Calculated properties

NiAl (CsCl prototype), Σ5 (210)[001] symmetric tilt GB, Ni on Al site, a single antisite in a boundary cell of area 0.73 nm²
functional: r²SCAN
remark: not checked against measurements
segregation energy at the most stable site, relative to a substitutional site in bulk NiAl (negative = favorable segregation): -0.33 eV